First-principles data

HfRu2Zn (P4/mmm) by r2SCAN -> ε_2 at 0.5 eV excluding the intraband (Drude) term 65, ε_2 at 0.75 eV excluding the intraband (Drude) term 50, ε_2 at 1 eV excluding the intraband (Drude) term 33, ε_2 at 1.25 eV excluding the intraband (Drude) term 22, ε_2 at 1.5 eV excluding the intraband (Drude) term 15, ε_2 at 2 eV excluding the intraband (Drude) term 8.5
La6SbP3S2 (C2/m) by r²SCAN+rVV10 -> ε_2 at 0.5 eV excluding the intraband (Drude) term 4.1, ε_2 at 0.75 eV excluding the intraband (Drude) term 1.7, ε_2 at 1 eV excluding the intraband (Drude) term 1.2, ε_2 at 1.25 eV excluding the intraband (Drude) term 1.4, ε_2 at 1.5 eV excluding the intraband (Drude) term 2.1, ε_2 at 2 eV excluding the intraband (Drude) term 4.1
Al8Cu4Nd (I4/mmm) by r2SCAN -> ε_2 at 0.5 eV excluding the intraband (Drude) term 84, ε_2 at 0.75 eV excluding the intraband (Drude) term 76, ε_2 at 1 eV excluding the intraband (Drude) term 47, ε_2 at 1.25 eV excluding the intraband (Drude) term 47, ε_2 at 1.5 eV excluding the intraband (Drude) term 37, ε_2 at 2 eV excluding the intraband (Drude) term 31
Al2Ag4TiSc (P4/mmm) by r2SCAN -> ε_2 at 0.5 eV excluding the intraband (Drude) term 31, ε_2 at 0.75 eV excluding the intraband (Drude) term 21, ε_2 at 1 eV excluding the intraband (Drude) term 22, ε_2 at 1.25 eV excluding the intraband (Drude) term 26, ε_2 at 1.5 eV excluding the intraband (Drude) term 18, ε_2 at 2 eV excluding the intraband (Drude) term 12
Co3CrSc2 (P63/mmc) by r2SCAN -> ε_2 at 3 eV excluding the intraband (Drude) term 15, ε_2 at 5 eV excluding the intraband (Drude) term 7.8
AuRhSr4 (P4/mmm) by r2SCAN -> ε_2 at 3 eV excluding the intraband (Drude) term 3.4, ε_2 at 5 eV excluding the intraband (Drude) term 3.9
In2Pd7Ca3 (R-3m) by r2SCAN -> ε_2 at 0.5 eV excluding the intraband (Drude) term 82, ε_2 at 0.75 eV excluding the intraband (Drude) term 55, ε_2 at 1 eV excluding the intraband (Drude) term 39, ε_2 at 1.25 eV excluding the intraband (Drude) term 27, ε_2 at 1.5 eV excluding the intraband (Drude) term 19, ε_2 at 2 eV excluding the intraband (Drude) term 16
AuEuSb (P63/mmc) by r²SCAN+rVV10 -> ε_2 at 0.5 eV excluding the intraband (Drude) term 24, ε_2 at 0.75 eV excluding the intraband (Drude) term 20, ε_2 at 1 eV excluding the intraband (Drude) term 12, ε_2 at 1.25 eV excluding the intraband (Drude) term 8.2, ε_2 at 1.5 eV excluding the intraband (Drude) term 8.0, ε_2 at 2 eV excluding the intraband (Drude) term 23